{"compound": "tetragonal SrPdAuSi2", "space_group": "I-4m2", "method": "r2SCAN", "plasma frequency [eV]": 5.29, "rms Fermi velocity [×10⁵ m/s]": 6.94, "resistivity times mean free path [×10⁻¹⁶ Ω m²]": 13.0, "lowest plasma frequency [eV]": 5.07, "highest plasma frequency [eV]": 5.70, "resistivity times mean free path along best axis [×10⁻¹⁶ Ω m²]": 11.4}
{"compound": "tetragonal Sc2RuGa", "space_group": "P4/mmm", "method": "r2SCAN", "plasma frequency [eV]": 4.77, "rms Fermi velocity [×10⁵ m/s]": 6.24, "resistivity times mean free path [×10⁻¹⁶ Ω m²]": 14.3, "lowest plasma frequency [eV]": 4.51, "highest plasma frequency [eV]": 5.26, "resistivity times mean free path along best axis [×10⁻¹⁶ Ω m²]": 12.7}
{"compound": "Ti2VIr", "space_group": "P4/mmm", "method": "r2SCAN", "plasma frequency [eV]": 3.22, "rms Fermi velocity [×10⁵ m/s]": 3.16, "resistivity times mean free path [×10⁻¹⁶ Ω m²]": 16.5, "lowest plasma frequency [eV]": 3.20, "highest plasma frequency [eV]": 3.24, "resistivity times mean free path along best axis [×10⁻¹⁶ Ω m²]": 15.7}
{"compound": "Hf2InSb3", "space_group": "P-4m2", "method": "r2SCAN", "plasma frequency [eV]": 3.78, "rms Fermi velocity [×10⁵ m/s]": 6.00, "resistivity times mean free path [×10⁻¹⁶ Ω m²]": 22.5, "lowest plasma frequency [eV]": 2.19, "highest plasma frequency [eV]": 4.36, "resistivity times mean free path along best axis [×10⁻¹⁶ Ω m²]": 17.0}
{"compound": "InSn3", "space_group": "P21/m", "method": "r2SCAN", "plasma frequency [eV]": 6.36, "rms Fermi velocity [×10⁵ m/s]": 9.71, "resistivity times mean free path [×10⁻¹⁶ Ω m²]": 12.5, "lowest plasma frequency [eV]": 5.54, "highest plasma frequency [eV]": 7.04, "resistivity times mean free path along best axis [×10⁻¹⁶ Ω m²]": 10.3}
{"compound": "monoclinic La6GeS5", "space_group": "C2/m", "method": "r²SCAN+rVV10", "plasma frequency [eV]": 4.24, "rms Fermi velocity [×10⁵ m/s]": 6.41, "resistivity times mean free path [×10⁻¹⁶ Ω m²]": 18.1, "lowest plasma frequency [eV]": 4.14, "highest plasma frequency [eV]": 4.37, "resistivity times mean free path along best axis [×10⁻¹⁶ Ω m²]": 17.2}
{"compound": "orthorhombic Na2PdP", "space_group": "Cmcm", "method": "r2SCAN", "plasma frequency [eV]": 2.67, "rms Fermi velocity [×10⁵ m/s]": 3.24, "resistivity times mean free path [×10⁻¹⁶ Ω m²]": 25.6, "lowest plasma frequency [eV]": 1.19, "highest plasma frequency [eV]": 3.64, "resistivity times mean free path along best axis [×10⁻¹⁶ Ω m²]": 15.7}
{"compound": "Ba2CuHfS5", "space_group": "Cmc21", "method": "r²SCAN+rVV10", "plasma frequency [eV]": 1.59, "rms Fermi velocity [×10⁵ m/s]": 2.56, "resistivity times mean free path [×10⁻¹⁶ Ω m²]": 51.8, "lowest plasma frequency [eV]": 0.39, "highest plasma frequency [eV]": 2.41, "resistivity times mean free path along best axis [×10⁻¹⁶ Ω m²]": 23.3}
{"compound": "tetragonal Ca2Ni3GaSi4", "space_group": "P-4m2", "method": "r2SCAN", "plasma frequency [eV]": 5.01, "rms Fermi velocity [×10⁵ m/s]": 6.35, "resistivity times mean free path [×10⁻¹⁶ Ω m²]": 12.7, "lowest plasma frequency [eV]": 3.76, "highest plasma frequency [eV]": 5.53, "resistivity times mean free path along best axis [×10⁻¹⁶ Ω m²]": 10.6}
{"compound": "Mn2NiSn3", "space_group": "Cmmm", "method": "r2SCAN", "plasma frequency [eV]": 3.27, "rms Fermi velocity [×10⁵ m/s]": 3.78, "resistivity times mean free path [×10⁻¹⁶ Ω m²]": 18.8, "lowest plasma frequency [eV]": 2.14, "highest plasma frequency [eV]": 4.02, "resistivity times mean free path along best axis [×10⁻¹⁶ Ω m²]": 12.4}
{"compound": "orthorhombic Sr2MgPd2Zn", "space_group": "Ibam", "method": "r2SCAN", "plasma frequency [eV]": 3.27, "rms Fermi velocity [×10⁵ m/s]": 5.39, "resistivity times mean free path [×10⁻¹⁶ Ω m²]": 27.7, "lowest plasma frequency [eV]": 2.12, "highest plasma frequency [eV]": 3.73, "resistivity times mean free path along best axis [×10⁻¹⁶ Ω m²]": 22.1}
{"compound": "tetragonal SrPdAgSn2", "space_group": "I-4m2", "method": "r2SCAN", "plasma frequency [eV]": 5.32, "rms Fermi velocity [×10⁵ m/s]": 7.67, "resistivity times mean free path [×10⁻¹⁶ Ω m²]": 14.3, "lowest plasma frequency [eV]": 5.00, "highest plasma frequency [eV]": 5.91, "resistivity times mean free path along best axis [×10⁻¹⁶ Ω m²]": 12.9}
{"compound": "NaAg2SbBr8", "space_group": "P2/m", "method": "r²SCAN+rVV10", "plasma frequency [eV]": 1.40, "rms Fermi velocity [×10⁵ m/s]": 2.10, "resistivity times mean free path [×10⁻¹⁶ Ω m²]": 58.4, "lowest plasma frequency [eV]": 1.19, "highest plasma frequency [eV]": 1.70, "resistivity times mean free path along best axis [×10⁻¹⁶ Ω m²]": 44.5}
{"compound": "rhombohedral Ni3AgZn4", "space_group": "R-3m", "method": "r2SCAN", "plasma frequency [eV]": 6.31, "rms Fermi velocity [×10⁵ m/s]": 6.45, "resistivity times mean free path [×10⁻¹⁶ Ω m²]": 8.28, "lowest plasma frequency [eV]": 6.21, "highest plasma frequency [eV]": 6.36, "resistivity times mean free path along best axis [×10⁻¹⁶ Ω m²]": 8.12}
{"compound": "tetragonal V2WRu", "space_group": "P4/mmm", "method": "r2SCAN", "plasma frequency [eV]": 4.23, "rms Fermi velocity [×10⁵ m/s]": 4.63, "resistivity times mean free path [×10⁻¹⁶ Ω m²]": 14.3, "lowest plasma frequency [eV]": 3.96, "highest plasma frequency [eV]": 4.36, "resistivity times mean free path along best axis [×10⁻¹⁶ Ω m²]": 14.1}
{"compound": "tetragonal Zr3Tc2Cu", "space_group": "P4/mmm", "method": "r2SCAN", "plasma frequency [eV]": 4.97, "rms Fermi velocity [×10⁵ m/s]": 4.74, "resistivity times mean free path [×10⁻¹⁶ Ω m²]": 10.0, "lowest plasma frequency [eV]": 4.71, "highest plasma frequency [eV]": 5.47, "resistivity times mean free path along best axis [×10⁻¹⁶ Ω m²]": 8.58}
{"compound": "tetragonal Sc6RuPd", "space_group": "I4/mmm", "method": "r2SCAN", "plasma frequency [eV]": 2.88, "rms Fermi velocity [×10⁵ m/s]": 3.14, "resistivity times mean free path [×10⁻¹⁶ Ω m²]": 21.4, "lowest plasma frequency [eV]": 1.88, "highest plasma frequency [eV]": 3.26, "resistivity times mean free path along best axis [×10⁻¹⁶ Ω m²]": 17.8}
{"compound": "tetragonal SrYIn2", "space_group": "P4/mmm", "method": "r2SCAN", "plasma frequency [eV]": 4.28, "rms Fermi velocity [×10⁵ m/s]": 6.18, "resistivity times mean free path [×10⁻¹⁶ Ω m²]": 18.1, "lowest plasma frequency [eV]": 3.91, "highest plasma frequency [eV]": 4.46, "resistivity times mean free path along best axis [×10⁻¹⁶ Ω m²]": 17.2}
{"compound": "SrPtSn", "space_group": "P-62m", "method": "r2SCAN", "plasma frequency [eV]": 3.75, "rms Fermi velocity [×10⁵ m/s]": 5.78, "resistivity times mean free path [×10⁻¹⁶ Ω m²]": 22.2, "lowest plasma frequency [eV]": 3.12, "highest plasma frequency [eV]": 4.02, "resistivity times mean free path along best axis [×10⁻¹⁶ Ω m²]": 20.8}
{"compound": "Mn3Co", "space_group": "Immm", "method": "r2SCAN", "plasma frequency [eV]": 3.11, "rms Fermi velocity [×10⁵ m/s]": 3.05, "resistivity times mean free path [×10⁻¹⁶ Ω m²]": 17.9, "lowest plasma frequency [eV]": 2.69, "highest plasma frequency [eV]": 3.56, "resistivity times mean free path along best axis [×10⁻¹⁶ Ω m²]": 15.9}
{"compound": "Mg6NiIn2", "space_group": "P-62m", "method": "r2SCAN", "plasma frequency [eV]": 5.31, "rms Fermi velocity [×10⁵ m/s]": 7.84, "resistivity times mean free path [×10⁻¹⁶ Ω m²]": 14.7, "lowest plasma frequency [eV]": 5.11, "highest plasma frequency [eV]": 5.70, "resistivity times mean free path along best axis [×10⁻¹⁶ Ω m²]": 13.8}
{"compound": "tetragonal HfCoIn5", "space_group": "P4/mmm", "method": "r2SCAN", "plasma frequency [eV]": 4.53, "rms Fermi velocity [×10⁵ m/s]": 6.46, "resistivity times mean free path [×10⁻¹⁶ Ω m²]": 16.3, "lowest plasma frequency [eV]": 3.04, "highest plasma frequency [eV]": 5.11, "resistivity times mean free path along best axis [×10⁻¹⁶ Ω m²]": 13.1}
{"compound": "orthorhombic LaMg2Pd", "space_group": "Cmcm", "method": "r2SCAN", "plasma frequency [eV]": 3.15, "rms Fermi velocity [×10⁵ m/s]": 4.06, "resistivity times mean free path [×10⁻¹⁶ Ω m²]": 22.1, "lowest plasma frequency [eV]": 2.00, "highest plasma frequency [eV]": 4.05, "resistivity times mean free path along best axis [×10⁻¹⁶ Ω m²]": 14.5}
{"compound": "tetragonal LaPt2AuSi", "space_group": "P4/nmm", "method": "r2SCAN", "plasma frequency [eV]": 4.35, "rms Fermi velocity [×10⁵ m/s]": 5.57, "resistivity times mean free path [×10⁻¹⁶ Ω m²]": 15.3, "lowest plasma frequency [eV]": 3.67, "highest plasma frequency [eV]": 4.65, "resistivity times mean free path along best axis [×10⁻¹⁶ Ω m²]": 12.8}
{"compound": "orthorhombic FeCoAl2", "space_group": "Pmma", "method": "r2SCAN", "plasma frequency [eV]": 3.83, "rms Fermi velocity [×10⁵ m/s]": 3.71, "resistivity times mean free path [×10⁻¹⁶ Ω m²]": 13.6, "lowest plasma frequency [eV]": 3.09, "highest plasma frequency [eV]": 4.25, "resistivity times mean free path along best axis [×10⁻¹⁶ Ω m²]": 8.96}
{"compound": "tetragonal BaAuZn2Sn", "space_group": "I4mm", "method": "r2SCAN", "plasma frequency [eV]": 4.87, "rms Fermi velocity [×10⁵ m/s]": 7.71, "resistivity times mean free path [×10⁻¹⁶ Ω m²]": 16.7, "lowest plasma frequency [eV]": 4.78, "highest plasma frequency [eV]": 5.04, "resistivity times mean free path along best axis [×10⁻¹⁶ Ω m²]": 15.8}
{"compound": "tetragonal La2Pt3GaSn4", "space_group": "P-4m2", "method": "r2SCAN", "plasma frequency [eV]": 4.11, "rms Fermi velocity [×10⁵ m/s]": 6.19, "resistivity times mean free path [×10⁻¹⁶ Ω m²]": 19.3, "lowest plasma frequency [eV]": 2.42, "highest plasma frequency [eV]": 4.73, "resistivity times mean free path along best axis [×10⁻¹⁶ Ω m²]": 15.0}
{"compound": "tetragonal Ca2RhO4", "space_group": "I41/acd", "method": "r2SCAN", "plasma frequency [eV]": 2.15, "rms Fermi velocity [×10⁵ m/s]": 2.19, "resistivity times mean free path [×10⁻¹⁶ Ω m²]": 26.9, "lowest plasma frequency [eV]": 0.17, "highest plasma frequency [eV]": 2.63, "resistivity times mean free path along best axis [×10⁻¹⁶ Ω m²]": 18.0}
{"compound": "monoclinic Co4Al13", "space_group": "C2/m", "method": "r2SCAN", "plasma frequency [eV]": 2.24, "rms Fermi velocity [×10⁵ m/s]": 2.89, "resistivity times mean free path [×10⁻¹⁶ Ω m²]": 31.0, "lowest plasma frequency [eV]": 1.91, "highest plasma frequency [eV]": 2.62, "resistivity times mean free path along best axis [×10⁻¹⁶ Ω m²]": 25.6}
{"compound": "rhombohedral U2PS", "space_group": "R-3m", "method": "r2SCAN", "plasma frequency [eV]": 4.16, "rms Fermi velocity [×10⁵ m/s]": 4.89, "resistivity times mean free path [×10⁻¹⁶ Ω m²]": 15.3, "lowest plasma frequency [eV]": 3.99, "highest plasma frequency [eV]": 4.50, "resistivity times mean free path along best axis [×10⁻¹⁶ Ω m²]": 13.6}
{"compound": "tetragonal SrGa3Ge", "space_group": "I4mm", "method": "r2SCAN", "plasma frequency [eV]": 5.27, "rms Fermi velocity [×10⁵ m/s]": 9.85, "resistivity times mean free path [×10⁻¹⁶ Ω m²]": 19.2, "lowest plasma frequency [eV]": 2.26, "highest plasma frequency [eV]": 6.25, "resistivity times mean free path along best axis [×10⁻¹⁶ Ω m²]": 14.2}
{"compound": "YNi2In2", "space_group": "P4/nmm", "method": "r2SCAN", "plasma frequency [eV]": 4.70, "rms Fermi velocity [×10⁵ m/s]": 4.91, "resistivity times mean free path [×10⁻¹⁶ Ω m²]": 11.4, "lowest plasma frequency [eV]": 3.71, "highest plasma frequency [eV]": 5.12, "resistivity times mean free path along best axis [×10⁻¹⁶ Ω m²]": 9.31}